Computed values

Task: estimate the rev-vdW-DF2 result for cyclo[CCCH<sub>2</sub>CH<sub>2</sub>CCHCH<sub>2</sub>CH<sub>2</sub>](ads) + O(ads) → cyclo[CCCH<sub>2</sub>CH<sub>2</sub>CCCH<sub>2</sub>CH<sub>2</sub>](ads) + OH(ads) on Ir(100) (remark: this method missed its lab check).
Answer: activation barrier with respect to the separately adsorbed reactants 1.12 eV